First-principles data

Meep, on r2SCAN gives Mn4Co4GeSi3 (space group Pm) a wire-grid PER at 365 nm of 26.1 dB and a wire-grid polarizer transmittance at 365 nm of 65 %.

Boltzmann transport at a constant relaxation time (r2SCAN's bands fitted to HSE06's, with spin-orbit coupling) predicts that Bi2OSr3 (space group Pbam) (temperature: 300, bands: hse06, doping: 20) has a constant-relaxation-time thermoelectric power for 10²⁰ electrons/cm³ at 300 K of -171 uV/K, an electron conductivity effective mass m*c (n = 10²⁰ cm⁻³, T = 300 K) of 0.49 m_0, a complexity factor Nv*K* at an electron doping level of 10²⁰ cm⁻³ and T = 300 K of 6.1, a power factor S²σ at optimal electron doping at 300 K for a relaxation time of 10 fs of 17.1 μW/(cm K²), a (S²σ)_max for electron doping along the highest-PF axis (CRTA, τ = 10 fs, T = 300 K) of 37.4 μW/(cm K²) and a best-to-worst-axis S²σ ratio at 300 K, at the electron concentration that maximises the best-axis S²σ of 9.1.